DFT results

formula & symmetry & case & method & remark & result \\
\hline
monoclinic HfVO$_4$F & C2/m, monoclinic & free carriers (electrons) & r2SCAN + spin-orbit coupling & - & highest power factor over relaxation time (300 K) 6.0 ×10¹⁰ W/(m K² s); highest power factor over relaxation time (600 K) 12 ×10¹⁰ W/(m K² s); highest power factor over relaxation time (900 K) 16 ×10¹⁰ W/(m K² s) \\
tetragonal strontium platinum titanium oxide Sr$_4$PtTi$_3$O$_{12}$ & P4/m, tetragonal & free carriers (electrons) & HSE06 + spin-orbit coupling & - & highest power factor over relaxation time (with a coefficient of at least 100 microvolt per K, 600 K) 19 ×10¹⁰ W/(m K² s) \\
cubic yttrium carbide Y$_4$C$_3$ & I$\bar{4}$3d, cubic & free carriers (electrons) & HSE06 + spin-orbit coupling & - & highest power factor over relaxation time (300 K) 7.0 ×10¹⁰ W/(m K² s); highest power factor over relaxation time (600 K) 18 ×10¹⁰ W/(m K² s); highest power factor over relaxation time (900 K) 31 ×10¹⁰ W/(m K² s) \\
antifluorite dicalcium stannide & - & mobile holes (h⁺) & r2SCAN + spin-orbit coupling & The undoped crystal's own electrons and holes change the coefficient by 10 μV/K or more up to 10¹⁸ per cm³ at 600 K and up to 10²⁰ at 900 K, and the second set's often at heavier doping and lower temperature too. Those values, of which some even have their sign reversed, hang on the gap, and on giving electrons and holes the same relaxation time. r2SCAN usually makes a gap too narrow. HSE06 gives these bands a gap of 0.93 eV & highest power factor over relaxation time (300 K) 27 ×10¹⁰ W/(m K² s); highest power factor over relaxation time (600 K) 45 ×10¹⁰ W/(m K² s); highest power factor over relaxation time (900 K) 52 ×10¹⁰ W/(m K² s) \\